reaction Ir(C2H4)(Cp)* → Ir(Cp)* + C2H4* on Ir(211) by harmonic transition-state theory on rev-vdW-DF2 (remark: this method missed its lab check on barriers; an adsorbate's ring lies on the surface, and has nearly left its metal) → decadic logarithm of the forward rate coefficient in s⁻¹ at 200 °C 11.1, decadic logarithm of the forward rate coefficient in s⁻¹ at 300 °C 11.5, decadic logarithm of the forward rate coefficient in s⁻¹ at 400 °C 11.9
reaction (CH3)2NNH2* → N(CH3)2* + NH2* on Ru(0001) precovered with 1.3 hfac per nm², 1.59 nm² cell, hfac: hexafluoroacetylacetonate by harmonic transition-state theory on optB88-vdW//rev-vdW-DF2 (remark: the same calculation in rev-vdW-DF2 missed its lab check on clean surfaces' barriers; may be too fast, as any rise to the separated fragments isn't counted) → decadic logarithm of the forward rate coefficient in s⁻¹ at 200 °C 9.2, decadic logarithm of the forward rate coefficient in s⁻¹ at 300 °C 9.9, decadic logarithm of the forward rate coefficient in s⁻¹ at 400 °C 10.5